First-principles data

| formula | theory | remark | work-function difference between the surface with and without the adsorbate, one adsorbate per 1.44 nm² [eV] | maximum harmonic vibrational wavenumber of the adsorbate [1/cm] |
|---|---|---|---|---|
| Ti(CH3CH(CH3)O) adspecies on (0001)-oriented Ti5Si3 ending in a mixed Si/Ti layer | rev-vdW-DF2 | the program warned about an electronic state | -0.71 | 3016 |